Computed values

[PBEsol ΔSCF on r2SCAN+rVV10 geometries] clean m-ZrO2(-111), surface Zr atom (bonded to 6 O, and to O of the adsorbate; 1.1 Å below the adsorbate-free surface's top heavy atom; one of 2 alike) beside the adsorbed product of the step MoO2Cl2 → MoO2Cl* + Cl*, adsorption density 0.75 nm⁻² (remark: its lab check passed, but had no case like this; the product may have lower forms; less sure for a transition metal in a compound): Zr 3d5/2 core-level shift with respect to the substrate line = -0.09 eV